{"compound": "Hf₂NbC₂N", "space_group": "Imm2, orthorhombic", "method": "PET-MAD-S 1.6 (machine-learned potential)", "Voigt–Reuss–Hill shear modulus [GPa]": 160.4, "polycrystalline Young's modulus (Hill) [GPa]": 389.1, "Poisson's ratio (Hill)": 0.213, "polycrystalline longitudinal sound velocity [km/s]": 6.201, "aggregate shear-wave velocity VS [km/s]": 3.744, "Debye temperature from elastic constants [K]": 541.2}
{"compound": "Cd₂Hg₃ZnS₆", "space_group": "Cm, monoclinic", "system": "at 4 GPa", "method": "r2SCAN", "longest Cd–neighbour distance in the first coordination sphere [angstrom]": 2.522, "(V − V0)/V0 [%]": -5.587}